Within r2SCAN meta-GGA, interstitial C at the 90° Shockley partial in germanium (space group #227) (Burgers vector 1/6⟨112⟩, line along ⟨110⟩, glide plane (111), core structure: glide set, with the double-period reconstruction, one defect per 16.1 Å of line) is found to have a distance from C to its nearest atom (in the bulk, charge 0) of 1.83 Å, a Löwdin charge of C (in the bulk, charge 0) of -0.85 e and a relaxation volume (in the bulk, charge 0) of 12.7 Å³.